{"compound": "As1 Cd1 Co1(100) slab", "space_group": "No. 129", "system": "slab thickness = 8.0 Å", "method": "PBEsol", "mean nearest-neighbor separation [Å]": 2.411, "slab thickness between the outermost nuclei [Å]": 6.474, "minimum distance between any two atoms [Å]": 2.213}